Simulation summary

With revPBE, we obtain for monoclinic ordered In0.5Al0.5P0.5Sb0.25As0.25 (No. 6) (remark: doubtful: it includes the strain energy of another functional's geometry) a mixing enthalpy with respect to R3m InAlPAs and R3m InAlPSb of 7.540 meV/atom.